formula	symmetry	functional	result
orthorhombic FeRuSi	Pnma, orthorhombic	DFT (PBEsol)	bulk modulus 272 GPa
Al2CS	P-3m1	derived from diffusion Monte Carlo on cohesion (with LDA's fixed nodes) and from the RPA on formation and cohesion (on r2SCAN's orbitals)	shortfall of the RPA's cohesive energy 0.28 eV per atom